DFT results

Crystal	Symmetry	Case	Theory	Remark	Electron affinity χ [eV]	measured
6H-CdI2	P-3m1	sheet, 2 layers	r²SCAN+D3(BJ)	-	3.8	-
YAl2N3	Cmc21	(110) slab, d_slab = 5.0 Å	LDA	-	2.0	-
MgZnO2	P3m1	(11-20) surface, 9.8 Å film	HSE06@PBE	-	3.4	-
In2SeS	R3m	2D slab, 3-layer	HSE06@PBE	doubtful	4.8	-
BaSrPI	R3m	(11-20) slab, d_slab = 9.2 Å	HSE06@PBE	-	1.7	-
AlBN2	P3m1	(11-20) slab, d_slab = 7.2 Å	PW91	-	2.5	-
Sb2SeTe2	R3m	2D slab, 2-layer	LDA	doubtful	4.4	-
InGaNAs	-	(11-20)-oriented film, approximately 8 Å thick, indexed in the ordered unit cell, with Sb on the outermost As sites	HSE06	-	4.3	-
InGaSb2	P3m1	(11-20) slab, d_slab = 9.1 Å	PBEsol	-	3.9	-
zinc-blende GaN	F-43m	(110) slab, d_slab = 4.8 Å	LAK	-	4.3	GaN (P63mc): electron affinity 4.1 eV (n-type)
rock-salt MgS	-	(001) slab, d_slab = 7.8 Å	PBE	-	2.8	-
Li2TaNbO6	R-3	(11-20) slab, d_slab = 7.8 Å	HSE06@PBE	-	3.5	-